According to HSE06 ΔSCF on r²SCAN+rVV10 geometries, a C atom (in C4H10GaO3; bonded to 2 H, O and C) of the adsorbed product of the step O-GaEt2* + O3 → O-GaEt(OOOEt)* (earlier: GaEt3 binds at O-H and loses Et as C2H6) on α-cristobalite SiO₂ (101) with silanol number αOH = 4.9 nm⁻² (single silanols) (areal coverage of 0.61 per square nanometer) (remark: its lab check passed, but had no case like this; the product may have lower forms) has a core-level C 1s binding energy (from the vacuum level of the adsorbate-free surface, calibrated to one measured line) of 291.44 eV.

According to r²SCAN ΔSCF on r²SCAN+rVV10 geometries, a C atom (bonded to H and 2 C, and to Hf of the surface) of intact adsorbed hexafluoroacetylacetone (enol) on hydroxylated m-HfO₂(1̄11) with 2.3 terminal OH, 2.3 bridging OH and 2.3 H₂O per nm² (areal coverage of 0.76 per square nanometer) (remark: its lab check passed, but had no case like this; at best metastable, as a reacted form is lower; a bond of the surface opens) has a core-level C 1s binding energy (from the vacuum level of the adsorbate-free surface, calibrated to one measured line) of 289.06 eV.